Calculated properties

- Heusler YCu2In (Fm-3m): DFT (r2SCAN) electrons per atom (filled shells, Y 4d) 2.5, band centre from the Fermi level (filled shells, Y 4d) -2.31 eV, electrons per atom (filled shells, Cu 3d) 9.7, band centre from the Fermi level (filled shells, Cu 3d) -3.02 eV, electrons per atom (filled shells, In 5s) 1.2, band centre from the Fermi level (filled shells, In 5s) -6.12 eV
- LaO$_6$PuSr$_2$ (P2$_1$/c): r2SCAN+U electrons per atom (filled shells, La 5d) 1.2, band centre from the valence band top (filled shells, La 5d) -2.49 eV, electrons per atom (filled shells, La 4f) 0.3, band centre from the valence band top (filled shells, La 4f) -1.53 eV, electrons per atom (filled shells, Pu 6d) 1.6, band centre from the valence band top (filled shells, Pu 6d) -2.92 eV
- PRh$_2$Sn (Pmmn): DFT (r2SCAN) electrons per atom (filled shells, P 3p) 3.3, band centre from the Fermi level (filled shells, P 3p) -5.63 eV
- BaSb$_2$Sn$_2$ (R-3m): r2SCAN+rVV10 electrons per atom (filled shells, Sb 5s) 1.7, band centre from the Fermi level (filled shells, Sb 5s) -9.69 eV, electrons per atom (filled shells, Sb 5p) 3.9, band centre from the Fermi level (filled shells, Sb 5p) -2.84 eV
- Cu$_4$In$_9$Y$_{11}$ (Cmmm): DFT (r2SCAN) electrons per atom (filled shells, Y 4d) 2.1, band centre from the Fermi level (filled shells, Y 4d) -2.00 eV, electrons per atom (filled shells, Cu 3d) 9.7, band centre from the Fermi level (filled shells, Cu 3d) -3.47 eV, electrons per atom (filled shells, In 5s) 1.1, band centre from the Fermi level (filled shells, In 5s) -5.89 eV
- Ba$_4$C$_5$Ni$_3$ (C2/m): DFT (r2SCAN) electrons per atom (filled shells, Ba 5p) 6.0, band centre from the Fermi level (filled shells, Ba 5p) -14.21 eV, electrons per atom (filled shells, Ni 3d) 8.8, band centre from the Fermi level (filled shells, Ni 3d) -1.96 eV, electrons per atom (filled shells, C 2p) 3.5, band centre from the Fermi level (filled shells, C 2p) -4.61 eV
- Na2(UO2)3(P2O7)2 (P-1): DFT (r2SCAN) electrons per atom (filled shells, U 6d) 1.7, band centre from the valence band top (filled shells, U 6d) -3.32 eV, electrons per atom (filled shells, U 5f) 2.6, band centre from the valence band top (filled shells, U 5f) -1.62 eV, electrons per atom (filled shells, P 3p) 1.1, band centre from the valence band top (filled shells, P 3p) -5.26 eV
- P$_2$RhS$_3$Y$_6$ (C2/m): DFT (r2SCAN) electrons per atom (filled shells, Y 4d) 2.0, electrons per atom (filled shells, Rh 4d) 8.5, band centre from the Fermi level (filled shells, Rh 4d) -2.52 eV, electrons per atom (filled shells, P 3p) 4.0, band centre from the Fermi level (filled shells, P 3p) -3.23 eV, electrons per atom (filled shells, S 3p) 4.7
- GdPtSb (F-43m): DFT (r2SCAN) electrons per atom (filled shells, Gd 5d) 2.2, band centre from the valence band top (filled shells, Gd 5d) -2.97 eV, electrons per atom (filled shells, Gd 4f) 7.1, band centre from the valence band top (filled shells, Gd 4f) -5.25 eV, electrons per atom (filled shells, Pt 5d) 9.0, band centre from the valence band top (filled shells, Pt 5d) -3.67 eV
- C$_{18}$H$_{12}$F$_2$O$_6$ (P2$_1$/c): r2SCAN+rVV10 electrons per atom (filled shells, F 2p) 5.3, band centre from the valence band top (filled shells, F 2p) -5.66 eV
- Au$_2$Ga$_2$SSe$_3$ (C2): DFT (r2SCAN) electrons per atom (filled shells, Au 5d) 9.6, band centre from the valence band top (filled shells, Au 5d) -2.85 eV, electrons per atom (filled shells, Ga 4s) 1.1, band centre from the valence band top (filled shells, Ga 4s) -7.05 eV, electrons per atom (filled shells, Ga 4p) 1.7, electrons per atom (filled shells, Se 4p) 4.5
- CoNiS$_2$Sb$_2$ (P2$_1$): DFT (r2SCAN) electrons per atom (filled shells, Sb 5p) 3.0, band centre from the Fermi level (filled shells, Sb 5p) -3.87 eV, electrons per atom (filled shells, S 3p) 4.6, band centre from the Fermi level (filled shells, S 3p) -4.52 eV
- Mg$_6$PtSn$_2$ (Immm): DFT (r2SCAN) electrons per atom (filled shells, Pt 5d) 9.6, band centre from the Fermi level (filled shells, Pt 5d) -3.21 eV, electrons per atom (filled shells, Sn 5s) 1.7, band centre from the Fermi level (filled shells, Sn 5s) -7.50 eV, electrons per atom (filled shells, Sn 5p) 4.4, band centre from the Fermi level (filled shells, Sn 5p) -2.16 eV
- GaLaSnY (Amm2): DFT (r2SCAN) electrons per atom (filled shells, La 5d) 2.2, band centre from the Fermi level (filled shells, La 5d) -1.63 eV, electrons per atom (filled shells, La 4f) 0.1, band centre from the Fermi level (filled shells, La 4f) -1.33 eV, electrons per atom (filled shells, Y 4d) 1.9, band centre from the Fermi level (filled shells, Y 4d) -1.52 eV
- Ca$_6$In$_3$Pd (P2$_1$/m): DFT (r2SCAN) electrons per atom (filled shells, Pd 4d) 9.7, band centre from the Fermi level (filled shells, Pd 4d) -2.79 eV, electrons per atom (filled shells, In 5s) 1.5, band centre from the Fermi level (filled shells, In 5s) -5.21 eV, electrons per atom (filled shells, In 5p) 3.1, band centre from the Fermi level (filled shells, In 5p) -1.38 eV
- N$_2$SiZr$_4$ (Cmcm): DFT (r2SCAN) electrons per atom (filled shells, Zr 4d) 2.8, band centre from the Fermi level (filled shells, Zr 4d) -2.80 eV, electrons per atom (filled shells, Si 3p) 3.0, band centre from the Fermi level (filled shells, Si 3p) -3.10 eV, electrons per atom (filled shells, N 2p) 4.1, band centre from the Fermi level (filled shells, N 2p) -4.94 eV
- Cu$_3$SeTe$_3$Ti (R3m): r2SCAN+rVV10 electrons per atom (filled shells, Cu 3d) 9.7, band centre from the Fermi level (filled shells, Cu 3d) -2.47 eV, electrons per atom (filled shells, Ti 3d) 2.9, band centre from the Fermi level (filled shells, Ti 3d) -1.83 eV, electrons per atom (filled shells, Te 5s) 1.8, band centre from the Fermi level (filled shells, Te 5s) -11.10 eV
- Ba$_{13}$Sr$_2$ (P-1): DFT (r2SCAN) electrons per atom (filled shells, Ba 5p) 6.0, band centre from the Fermi level (filled shells, Ba 5p) -14.72 eV
- La5YMg6 (Cmmm): DFT (r2SCAN) electrons per atom (filled shells, La 5d) 2.8, band centre from the Fermi level (filled shells, La 5d) -1.10 eV, electrons per atom (filled shells, La 4f) 0.1, band centre from the Fermi level (filled shells, La 4f) -0.61 eV, electrons per atom (filled shells, Y 4d) 2.3, band centre from the Fermi level (filled shells, Y 4d) -1.01 eV
- ordered ZnGa$_{0.8}$Al$_{0.2}$ (Pmmn): DFT (r2SCAN) electrons per atom (filled shells, Al 3p) 2.5, band centre from the Fermi level (filled shells, Al 3p) -4.01 eV
- Ra$_2$S$_4$U (Pbam): r2SCAN+rVV10 electrons per atom (filled shells, U 6d) 2.3, electrons per atom (filled shells, U 5f) 2.9, band centre from the valence band top (filled shells, U 5f) -0.90 eV, electrons per atom (filled shells, S 3p) 5.0, band centre from the valence band top (filled shells, S 3p) -2.66 eV
- FeGeO$_6$Sr$_2$ (Fm-3m): r2SCAN+U electrons per atom (filled shells, O 2p) 5.1, band centre from the Fermi level (filled shells, O 2p) -2.37 eV
- CoCsF$_6$ (C2/m): r2SCAN+U electrons per atom (filled shells, Cs 5p) 6.0, band centre from the valence band top (filled shells, Cs 5p) -3.51 eV, electrons per atom (filled shells, Co 3d) 6.5, band centre from the valence band top (filled shells, Co 3d) -4.71 eV, electrons per atom (filled shells, F 2p) 5.5, band centre from the valence band top (filled shells, F 2p) -1.69 eV
- PdAsTe (P213): DFT (r2SCAN) electrons per atom (filled shells, Te 5s) 1.8, band centre from the Fermi level (filled shells, Te 5s) -11.95 eV, electrons per atom (filled shells, Te 5p) 4.0, band centre from the Fermi level (filled shells, Te 5p) -3.82 eV
- NPdTi$_2$V (P4/mmm): DFT (r2SCAN) electrons per atom (filled shells, N 2p) 4.2, band centre from the Fermi level (filled shells, N 2p) -5.64 eV
- Cu$_4$S$_{16}$Sn$_7$ (R3m): DFT (r2SCAN) electrons per atom (filled shells, Cu 3d) 9.7, band centre from the valence band top (filled shells, Cu 3d) -2.08 eV, electrons per atom (filled shells, Sn 5s) 1.2, band centre from the valence band top (filled shells, Sn 5s) -8.92 eV, electrons per atom (filled shells, Sn 5p) 2.0, electrons per atom (filled shells, S 3p) 4.6
- As$_2$CeK$_2$O$_6$ (P-3m1): DFT (r2SCAN) electrons per atom (filled shells, K 3p) 6.0, band centre from the valence band top (filled shells, K 3p) -12.18 eV, electrons per atom (filled shells, Ce 5d) 1.5, band centre from the valence band top (filled shells, Ce 5d) -3.05 eV, electrons per atom (filled shells, Ce 4f) 0.9, band centre from the valence band top (filled shells, Ce 4f) -1.62 eV
- FeNb$_{14}$W (Cmmm): DFT (r2SCAN) electrons per atom (filled shells, Nb 4d) 4.2, band centre from the Fermi level (filled shells, Nb 4d) -1.75 eV, electrons per atom (filled shells, W 5d) 5.0, band centre from the Fermi level (filled shells, W 5d) -2.00 eV, electrons per atom (filled shells, Fe 3d) 6.7, band centre from the Fermi level (filled shells, Fe 3d) -2.24 eV
- AuO$_2$RbTl$_2$ (Pnnm): r2SCAN+rVV10 electrons per atom (filled shells, Au 5d) 9.4, band centre from the valence band top (filled shells, Au 5d) -2.81 eV, electrons per atom (filled shells, O 2p) 5.0, band centre from the valence band top (filled shells, O 2p) -2.60 eV
- CsRb6KO (P1): DFT (r2SCAN) electrons per atom (filled shells, O 2p) 5.4, band centre from the Fermi level (filled shells, O 2p) -2.01 eV
- CeNa$_3$Sb$_3$Se$_8$ (R-3m): r2SCAN+rVV10 electrons per atom (filled shells, Se 4p) 4.7, band centre from the valence band top (filled shells, Se 4p) -2.12 eV
- Cs$_3$La$_2$Se$_6$Y (C2/m): r2SCAN+rVV10 electrons per atom (filled shells, Cs 5p) 6.0, band centre from the valence band top (filled shells, Cs 5p) -7.96 eV, electrons per atom (filled shells, La 5d) 1.7, electrons per atom (filled shells, La 4f) 0.2, band centre from the valence band top (filled shells, La 4f) -0.63 eV, electrons per atom (filled shells, Y 4d) 1.7